Calculated properties

KLaO2 (R-3m) / DFT (PBEsol) / single-crystal elastic constant C33: 94.84 GPa / single-crystal elastic constant C44: 24.79 GPa / Voigt-Reuss-Hill Poisson ratio ν_VRH: 0.274 / longitudinal wave velocity of the polycrystalline aggregate: 5.055 km/s / polycrystalline transverse sound velocity: 2.822 km/s / Debye temperature from elastic constants: 355.6 K